DFT results

Within r2SCAN, a Pd(i) center in TaSi2 (space group P6222) (remark: not checked against measurements) is found to have an E_sol(Pd) vs. bulk Pd of 3.09 eV.

Within DD-PBE0 on r2SCAN geometries, amorphous MgSiO3 with one added Co atom (charge +3, Fermi level at mid-gap, mean over cells' lowest sites) (remark: not checked against measurements; a learned potential made the glass) is found to have a solution energy relative to a free Co atom of -0.98 eV.

A W(Mo) center in MoC (space group P-6m2) (rich limits set by the pure elements or spontaneous vacancies, ignoring other compounds) was studied in r2SCAN (remark: not checked against measurements), where its heat of solution of bulk tungsten at the Mo-rich limit equals -0.03 eV and its heat of solution of bulk tungsten at the C-rich limit equals -0.45 eV.

A Si(Ir) center in IrO2 (space group P42/mnm) (rich limits set by the pure elements or spontaneous vacancies, ignoring other compounds) was studied in r2SCAN (remark: not checked against measurements), where its heat of solution of bulk silicon at the Ir-rich limit equals -4.65 eV and its heat of solution of bulk silicon at the O-rich limit equals -7.51 eV.

Within PBEsol on r2SCAN geometries, interstitial Ti in Ta5N6 (space group P63/mcm) (remark: not checked against measurements) is found to have an E_sol(Ti) vs. bulk Ti of -0.70 eV.

Ti interstitial in hydrogenated amorphous silicon carbonitride (a-SiCN:H, 39 at.% H) (charge +3, Fermi level at mid-gap, mean over cells' lowest sites) was studied in HSE06 on r2SCAN geometries (remark: not checked against measurements; the glass is a bond-switching model; the glass settled further in some cells), where its solution energy relative to a free Ti atom equals -0.33 eV.

Sb on W's site in WSi2 (space group I4/mmm) was studied in r2SCAN (remark: not checked against measurements; may not be converged with the cell's size), where its heat of solution of antimony (references: bulk Sb and bulk W) equals 7.59 eV.

A Ca(Ti) center in TiSi2 (space group Cmcm) (rich limits set by the pure elements or spontaneous vacancies, ignoring other compounds) was studied in optB86b-vdW on r2SCAN geometries (remark: not checked against measurements), where its heat of solution of bulk calcium at the Ti-rich limit equals 2.14 eV and its heat of solution of bulk calcium at the Si-rich limit equals 0.45 eV.

an added Y atom in a-Si:H (H content 10 at.%) (charge +2, Fermi level at mid-gap, mean over cells' lowest sites) was studied in PBEsol on r2SCAN geometries (remark: not checked against measurements; a learned potential made the glass; charge or spin leaves the guest in some cells; the glass settled further in some cells; this method may prefer other sites), where its E_sol vs. bulk Y equals -1.00 eV and its solution energy relative to a free Y atom equals -5.61 eV.

Within optB86b-vdW on r2SCAN geometries, Mo on Zr's site in ZrSi2 (space group Cmcm) (remark: not checked against measurements) is found to have a heat of solution of molybdenum (references: bulk Mo and bulk Zr) of 2.24 eV.

Ir on Ti's site in Ti5Si3 (space group P63/mcm) (the lowest of the inequivalent sites, rich limits set by the pure elements or spontaneous vacancies, ignoring other compounds) was studied in optB86b-vdW on r2SCAN geometries (remark: not checked against measurements), where its heat of solution of bulk iridium at the Ti-rich limit equals 0.05 eV and its heat of solution of bulk iridium at the Si-rich limit equals -1.20 eV.

Al on Si's site in RhSi (space group Pnma) (rich limits set by the pure elements or spontaneous vacancies, ignoring other compounds) was studied in PBEsol on r2SCAN geometries (remark: not checked against measurements), where its heat of solution of bulk aluminum at the Rh-rich limit equals -1.45 eV and its heat of solution of bulk aluminum at the Si-rich limit equals 0.32 eV.

Al on Hf's site in HfC (space group Fm-3m) was studied in PBEsol on r2SCAN geometries (remark: not checked against measurements), where its heat of solution of aluminum (references: bulk Al and bulk Hf) equals 4.03 eV.

Within r2SCAN, a Cd(C) center in Ti3SiC2 (space group P63/mmc) (remark: not checked against measurements) is found to have a heat of solution of cadmium (references: bulk Cd, diamond-phase carbon) of 7.53 eV.

Within RPBE on r2SCAN geometries, interstitial Cd in Ni2Si (space group Pnma) (remark: not checked against measurements; the whole cell distorts, so it may depend on the cell's size; it pushes an atom of Ni off its site) is found to have an E_sol(Cd) vs. bulk Cd of 4.81 eV.

Within optB86b-vdW on r2SCAN geometries, a Sn(i) center in TaN (space group P-62m) (remark: not checked against measurements; may not be converged with the cell's size; it pushes an atom of N off its site) is found to have an E_sol(Sn) vs. bulk Sn of 11.09 eV.

Sb on Ti's site in TiSi (space group Pnma) (rich limits set by the pure elements or spontaneous vacancies, ignoring other compounds) was studied in PBEsol on r2SCAN geometries (remark: not checked against measurements), where its heat of solution of bulk antimony at the Ti-rich limit equals 4.90 eV and its heat of solution of bulk antimony at the Si-rich limit equals 3.19 eV.

amorphous Ni50Ta50 with one added K atom (relaxed from the largest voids, mean over sites) was studied in RPBE on r2SCAN geometries (remark: not checked against measurements; a learned potential made the glass), where its E_sol vs. bulk K equals 6.03 eV and its solution energy at the saddle point of the lowest-barrier hop, relative to bulk K equals 7.32 eV.

He trapped at a vacancy of Mo in Mo3Al (space group Pm-3n) (He next to 10 Mo and 4 Al, including the vacancy's formation, He taken from He gas, removed Mo referred to the pure element) was studied in r2SCAN (remark: not checked against measurements), where its solution energy E_sol excluding zero-point energy equals 4.86 eV and its ZPE-corrected solution energy equals 4.94 eV.

Within PBEsol on r2SCAN geometries, a Ga(W) center in WC (space group P-6m2) (remark: not checked against measurements) is found to have a heat of solution of gallium (references: bulk Ga and bulk W) of 4.79 eV.

An In(N) center in Ta4N3 (space group I4/mmm) (vacancy-ordered rock-salt structure, the lowest of the inequivalent sites) was studied in r2SCAN (remark: not checked against measurements; the ideal crystal is unstable in this method), where its heat of solution of indium (references: bulk In, N2) equals 10.47 eV.

Within PBEsol on rescaled r2SCAN geometries, an I(i) center in RhAl (space group Pm-3m) (most stable site, I next to 2 Al and 4 Rh, host Al displaced off the lattice sites, I taken from I2 gas) (remark: not checked against measurements; the small cell strains the interstitial, raising its energy) is found to have a solution energy E_sol excluding zero-point energy of 11.51 eV and a solution energy including r2SCAN zero-point energy of 11.54 eV.

A Pd(Ta) center in Ta (space group P42/mnm) (the lowest of the inequivalent sites) was studied in PBEsol on r2SCAN geometries (remark: not checked against measurements), where its E_sol(Pd) vs. bulk Pd equals -0.94 eV.

Within rev-vdW-DF2 on r2SCAN+rVV10 geometries, one HF molecule in ordinary-density a-SiO2 constructed with a bond-switching algorithm (at one cell's lowest site, centred 2.7 Å from the nearest atom of the undisturbed glass, closest contact H to O 1.76 Å) (remark: not checked against measurements; the glass is a bond-switching model) is found to have a gas insertion energy E_ins (w.r.t. the free gas, negative for binding) of -0.42 eV.